First-principles data

The reaction In-O-H* + ZnEt2 → In-O-ZnEt* + C2H6 (next cycle's ligand exchange; following O-H* + InMe3 → O-InMe2* + CH4 and then O-InMe2* + H2O → O-InMe(OH)* + CH4 and then O-InMe(OH)* + H2O → O-In(OH)2* + CH4; the grafted In is bonded to one O and one OH of the surface) on hydroxylated α-cristobalite SiO2(101) (single silanols, 4.9 OH/nm²) (1.63 nm² supercell) was studied in r2SCAN+rVV10 (remark: this method missed its lab check on barriers; the starting surface has a lower form), where its activation energy from the adsorbed state equals 0.70 eV, its transition state energy ETS referenced to the non-interacting reactants equals -0.08 eV and its overall energy barrier including desorption (largest rise from any state to a subsequent one) equals 0.70 eV.